Within r²SCAN, TlIn$_2$GaTe$_4$ (thallium indium gallium telluride) (I222, #23) is found to have a total magnetic moment per atom of 0.00 μ_B/atom.

CsNaMgI$_4$ (cesium sodium magnesium iodide) (I-4, #82) was studied in r²SCAN, where its total magnetic moment per atom equals 0.00 μ_B/atom.

Within r²SCAN, CsPtSb (cesium platinum antimonide) (P-6m2, #187) is found to have a total magnetic moment per atom of 0.00 μ_B/atom.

BaTa2O6 (Pbam) was studied in r²SCAN, where its total magnetic moment per atom equals 0.00 μ_B/atom.

Within r²SCAN, Cs2Fe2O3Se (P-6m2) is found to have a total magnetic moment per atom of 0.00 μ_B/atom.

Sr2AgZn2P3 (P63/mmc) was studied in r²SCAN, where its total magnetic moment per atom equals 0.00 μ_B/atom.

Within GGA-PBE, MnS$_3$ (manganese sulfide) (Im-3, #204) is found to have a total magnetic moment per atom of 0.12 μ_B/atom.

Ca$_2$VO$_4$ (calcium vanadium oxide) (I4$_1$/amd, #141) was studied in r2SCAN+U (remark: the magnetic order is undecided), where its total magnetic moment per atom equals 0.14 μ_B/atom.

O′3-type Na$_3$Co$_2$SbO$_6$ was studied in r2SCAN+U (remark: the magnetic order is undecided), where its total magnetic moment per atom equals 0.50 μ_B/atom.

Within r2SCAN+rVV10, Au$_2$ReCl$_6$ (gold rhenium chloride) (P2$_1$/c, #14) is found to have a total magnetic moment per atom of 0.00 μ_B/atom.

Within r²SCAN, TaVCoB$_5$ (tantalum vanadium cobalt boride) (Cmcm, #63) is found to have a total magnetic moment per atom of 0.00 μ_B/atom.

Within rev-vdW-DF2, NaTi$_2$Cl$_6$ (sodium titanium chloride) (P-31m, #162) (remark: the magnetic order is undecided) is found to have a total magnetic moment per atom of 0.33 μ_B/atom.

the Ca-Cu-In compound CaCuIn$_2$ (Cmcm, #63) was studied in r²SCAN, where its total magnetic moment per atom equals 0.00 μ_B/atom.

Within r²SCAN, LiYb$_2$Cl$_5$ (lithium ytterbium chloride) (C2/c, #15) is found to have a total magnetic moment per atom of 0.00 μ_B/atom.

YScSe$_3$ (yttrium scandium selenide) (R3c, #161) was studied in r2SCAN+rVV10, where its total magnetic moment per atom equals 0.00 μ_B/atom.

Sc2OsPd (Fm-3m) was studied in r²SCAN, where its total magnetic moment per atom equals 0.00 μ_B/atom.